RPBE//rev-vdW-DF2 run on the reaction Ir(cod)(Cp)* + O* → Ir(cyclo[CCHCHCHCH])(cod)* + OH* on Ir(100), cod: 1,5-cyclooctadiene (remark: a lower minimum lies just before the saddle) finished: ETS − EIS, with the reactants adsorbed separately as the initial state = 0.64 eV
r2SCAN+rVV10//rev-vdW-DF2 run on reaction H2O* + O* → 2 OH* on Al-terminated D023-ZrAl3(110) (remark: the same calculation in rev-vdW-DF2 missed its lab check; the barrier may be too low, as DFT didn't follow the whole path) finished: ETS − EIS, with the reactants adsorbed separately as the initial state = 0.26 eV
optB88-vdW//rev-vdW-DF2 run on the reaction RuOF4* + Al* → RuOF3* + AlF* on Ru(0001) precovered with 13.8 Al per nm², 1.02 nm² cell (remark: the same calculation in rev-vdW-DF2 missed its lab check on clean surfaces' barriers; an adsorbed state may be short-lived; it may split as it lands; the surface itself rearranges; the barrier may be too high, as the path starts above the reactants' lowest state; the barrier may be too low, as DFT didn't follow the whole path) finished: ETS − EIS, with the reactants adsorbed separately as the initial state = 1.22 eV
rev-vdW-DF2 run on *RhCl(PF3)2 + *Si → *Rh(PF3)2 + *SiCl on Rh(211) (remark: this method missed its lab check; a bond is so stretched that an adsorbate may be little more than its pieces; a lower path, on which other bonds change too, may exist; the barrier may be far too high, as the path may not begin at the reactant's lowest pose) finished: ETS − EIS, with the reactants adsorbed separately as the initial state = 1.61 eV
RPBE//rev-vdW-DF2 run on H2O* + Cl* → HCl* + OH* on Mo(110) (5.3 Cl/nm² precoverage), 1.12 nm² cell (remark: the layer rearranges into a higher form than its reference, and a lower one may exist; the saddle has no imaginary mode on a rigid slab) finished: ETS − EIS, with the reactants adsorbed separately as the initial state = 0.91 eV